Calculated properties

formula  symmetry  functional  result
Pd4Al3  R-3  r2SCAN meta-GGA  nearest neighbours (Pd–Al) 2.59 Å; nearest neighbours (Pd–Pd) 2.66 Å
FeSr2GeO6  Fm-3m, #225  r2SCAN+U  nearest neighbours (Ge–O) 1.89 Å; nearest neighbours (Fe–O) 1.95 Å; nearest neighbours (Sr–O) 2.72 Å
Co4Fe3  R-3m, #166  r2SCAN meta-GGA  nearest neighbours (Fe–Co) 2.43 Å
ErICl2  C2/m, #12  r2SCAN+rVV10  nearest neighbours (Er–Cl) 2.61 Å; nearest neighbours (Er–I) 2.99 Å
GaRhNiLaAs  P4/nmm, #129  r2SCAN meta-GGA  nearest neighbours (Ni–As) 2.42 Å; nearest neighbours (Rh–As) 2.50 Å; nearest neighbours (Rh–Ga) 2.51 Å; nearest neighbours (La–Ni) 3.18 Å
AlPt2MgBa  I-4m2, #119  r2SCAN meta-GGA  nearest neighbours (Mg–Pt) 2.61 Å; nearest neighbours (Pt–Al) 2.61 Å; nearest neighbours (Ba–Pt) 3.38 Å
Al4Tb  Imma, #74  r2SCAN meta-GGA  nearest neighbours (Al–Al) 2.62 Å; nearest neighbours (Tb–Al) 3.07 Å
Ti3SnH2  Ama2  r2SCAN meta-GGA  nearest neighbours (Ti–H) 1.89 Å; nearest neighbours (Sn–H) 2.94 Å
Al5AgPd4  P4/mmm, #123  r2SCAN meta-GGA  nearest neighbours (Pd–Al) 2.61 Å; nearest neighbours (Ag–Al) 2.77 Å
C26H42Cl4N4O  P1, #1  r2SCAN+rVV10  nearest neighbours (H–O) 0.98 Å; nearest neighbours (H–N) 1.05 Å; nearest neighbours (C–H) 1.08 Å; nearest neighbours (C–C) 1.38 Å; nearest neighbours (H–Cl) 1.97 Å
Mo2La2C3  C2/m, #12  r2SCAN meta-GGA  nearest neighbours (Mo–C) 2.05 Å; nearest neighbours (La–C) 2.59 Å
C4H12Si  Pnma, #62  r2SCAN+rVV10  nearest neighbours (C–H) 1.09 Å; nearest neighbours (Si–C) 1.87 Å
Ra4Au3  C2/m  r2SCAN meta-GGA  nearest neighbours (Ra–Au) 3.36 Å
Ti5HfC4  C2/m, #12  r2SCAN meta-GGA  nearest neighbours (Ti–C) 2.10 Å; nearest neighbours (Hf–C) 2.26 Å
Pb3MgTa2O9  P-3m1  r2SCAN meta-GGA  nearest neighbours (Ta–O) 1.93 Å; nearest neighbours (Mg–O) 2.06 Å; nearest neighbours (Pb–O) 2.78 Å
Au3Cu2Pd4  C2/m, #12  r2SCAN meta-GGA  nearest neighbours (Pd–Cu) 2.68 Å; nearest neighbours (Cu–Au) 2.71 Å